DFT results

## Ca2PdH6 in I4/mmm
r2SCAN results
elastic tensor component C11: 152 GPa
elastic tensor component C12: 37.7 GPa
elastic tensor component C13: 33.4 GPa
elastic tensor component C33: 101 GPa
elastic tensor component C44: 46.8 GPa
elastic tensor component C66: 37.1 GPa

## MnRh2Cu in P4/mmm, tetragonal
r2SCAN results
n(Mn 3d) per atom summed over filled states: 5.5
DOS-weighted average of E − E_F over occupied Mn 3d states: -2.88 eV
n(Rh 4d) per atom summed over filled states: 8.4
DOS-weighted average of E − E_F over occupied Rh 4d states: -2.63 eV
n(Cu 3d) per atom summed over filled states: 9.7
DOS-weighted average of E − E_F over occupied Cu 3d states: -2.91 eV

## C11H18N8O3 in Pmn2_1, orthorhombic
HSE06 results
calculated smallest direct gap: 4.85 eV
calculated band gap in the presence of spin-orbit coupling: 4.85 eV

## HfZrCSb in P6_3mc, hexagonal
r2SCAN results
width of the hyperbolic region: 0.00 eV
mean imaginary part of the interband dielectric function from 800 to 2500 nm: 28

## Ag2CuF4 in Cmmm
r2SCAN+U results
d_NN(Cu–F): 1.89 Å
d_NN(Ag–F): 2.37 Å

## Rh2HfSn in I4/mmm, tetragonal, 119Sn Mössbauer spectroscopy
r2SCAN results
isomeric shift of Sn referred to CaSnO3 or SnO2: 1.34 mm/s
quadrupolar splitting for Sn: -0.26 mm/s
V_zz(Sn): 3.13 ×10²¹ V/m²
asymmetry parameter of the electric field gradient at Sn: 0.00

## KAcSnSe3 in P2_1/m, monoclinic
r2SCAN+rVV10 results
energy above the convex hull: 76 meV/atom
crystal binding energy relative to isolated atoms: 4.20 eV atom⁻¹
calculated density: 4.92 g/cm^3
heat of formation with spin-orbit effects included: -1.477 eV atom⁻¹

## MgIr2Ga in P4/mmm, tetragonal
r2SCAN results
mean atomic volume: 14 A^3/atom

## SrPtAs in P6_3/mmc, hexagonal
r2SCAN results
Sr 4d partial density of states at the Fermi level per eV per Sr atom: 0.30
Pt 5d partial density of states at the Fermi level per eV per Pt atom: 0.67
As 4s partial density of states at the Fermi level per eV per As atom: 0.029
As 4p partial density of states at the Fermi level per eV per As atom: 0.78

## CsAcW2O7 in P4/mmm, tetragonal
HSE06 results
calculated smallest direct gap: 1.82 eV

## C18H16BrNO2 in P-1
r2SCAN+rVV10 shifted to the HSE06 gap results
direct absorption edge (α = 1 μm⁻¹): 3.74 eV
calculated absorption edge offset above E_g: 0.01 eV
direct absorption edge (α = 10 μm⁻¹): 4.13 eV
direct absorption coefficient at 589 nm: 0.00 per μm
ideal solar cell efficiency for a 0.5 μm thick absorber with direct absorption only: 0.4 %

## Mn2CuAu6 in P4_2/mnm, tetragonal
r2SCAN results
ΔE_f: -0.2 eV atom⁻¹

## C16H24N2NiO14S2 in P-1, triclinic
HSE06 results
calculated VBM–CBM gap: 2.1 eV

## CrMoO4F in P4/nmm, tetragonal
r2SCAN+U results
average Cr Bader charge: 2.04 e
average Mo Bader charge: 2.82 e
average O Bader charge: -1.03 e
average F Bader charge: -0.75 e

## ScPd2Al2 in C2/m, monoclinic
r2SCAN results
remark: metallic, and in good metals electrons carry most of the heat
Wiedemann–Franz estimate of the electron thermal conductivity in PBEsol at 300 K: 19 W/(m K)
B/G: 2.08
longitudinal wave velocity: 5.54 km/s
transverse sound velocity: 3.00 km/s
Debye velocity: 3.34 km/s
Debye temperature T_D: 389 K
minimum lattice thermal conductivity: 0.98 W/(m K)

## lithium magnesium nitride (LiMgN) in Pnma, orthorhombic
r2SCAN results
V_zz(Li): 0.17 ×10²¹ V/m²
asymmetry parameter of the electric field gradient at Li: 0.25
absolute value of the nuclear quadrupole coupling constant of lithium: 0.164 MHz
highest ν_NQR(Li): 0.083 MHz
V_zz(Mg): -0.98 ×10²¹ V/m²
asymmetry parameter of the electric field gradient at Mg: 0.60

## PbHg2O4 in C2/m, monoclinic
HSE06 results
calculated smallest direct gap: 1.46 eV
calculated band gap in the presence of spin-orbit coupling: 0.95 eV
calculated minimum vertical band gap in the presence of SOC: 1.47 eV

## Pd3ScO6 in Cmmm, orthorhombic
r2SCAN results
interband contribution to ε_2 at 3 eV: 8.3
interband contribution to ε_2 at 5 eV: 5.6

## YScAl3Si2 in Cm, monoclinic
r2SCAN results
shear modulus G: 72.6 GPa
Young's modulus of elasticity: 174 GPa
Poisson ratio (ν): 0.20
calculated density: 3.57 g/cm^3
bulk modulus (K): 96.0 GPa
A^U: 0.15

## Ta2Pd9Ag in P4/mmm, tetragonal
r2SCAN results
bulk modulus B: 194 GPa

## Cr2IrC in P6_3/mmc, hexagonal
r2SCAN results
interband contribution to ε_2 at 0.5 eV: 106
interband contribution to ε_2 at 0.75 eV: 83
interband contribution to ε_2 at 1 eV: 61
interband contribution to ε_2 at 1.25 eV: 47
interband contribution to ε_2 at 1.5 eV: 43
interband contribution to ε_2 at 2 eV: 37

## ScCoNiAl in F-43m
r2SCAN results
average Sc Bader charge: 1.48 e
average Co Bader charge: -1.25 e
average Ni Bader charge: -1.47 e
average Al Bader charge: 1.24 e

## Na2Mg2P3O9N in P2_13, cubic
r2SCAN results
⟨V_Bader⟩(Na): 9.3 Å³
⟨V_Bader⟩(Mg): 4.6 Å³
⟨V_Bader⟩(P): 2.9 Å³
⟨V_Bader⟩(O): 16.3 Å³
⟨V_Bader⟩(N): 13.9 Å³

## TlCuSe in P4/nmm, tetragonal
r2SCAN+rVV10 shifted to the HSE06 gap results
refractive index in the long-wavelength limit: 3.61
high-frequency dielectric constant ε_∞: 13.1
real part of the complex refractive index at 589 nm: 4.33
birefringence Δn at long wavelengths: 0.285
birefringence Δn at 589 nm: 0.035
direct absorption edge (α = 1 μm⁻¹): 1.49 eV